Simulation summary

According to DFT (r2SCAN), Ce<sub>3</sub>FeInS<sub>7</sub> (No. 173) (at 300 K) has a frequency at which the normalised accumulated lattice thermal conductivity for 100 nm crystallites reaches 50% of 35 cm⁻¹ and a frequency at which the normalised accumulated lattice thermal conductivity for 100 nm crystallites reaches 90% of 106 cm⁻¹.

According to r²SCAN+rVV10, TlGdSe<sub>2</sub> (No. 166) (at 600 K) has a frequency at which the normalised accumulated lattice thermal conductivity for 100 nm crystallites reaches 50% of 53 cm⁻¹ and a frequency at which the normalised accumulated lattice thermal conductivity for 100 nm crystallites reaches 90% of 144 cm⁻¹.

According to r²SCAN+rVV10, SrCr<sub>4</sub>Se<sub>8</sub> (No. 166) (at 600 K) has a frequency at which the normalised accumulated lattice thermal conductivity for 100 nm crystallites reaches 50% of 44 cm⁻¹ and a frequency at which the normalised accumulated lattice thermal conductivity for 100 nm crystallites reaches 90% of 99 cm⁻¹.

At the r²SCAN+rVV10 level, K2CaZrSe4 (P2/m) (at 300 K) shows a frequency at which the normalised accumulated lattice thermal conductivity for 100 nm crystallites reaches 50% of 70 cm⁻¹ and a frequency at which the normalised accumulated lattice thermal conductivity for 100 nm crystallites reaches 90% of 140 cm⁻¹.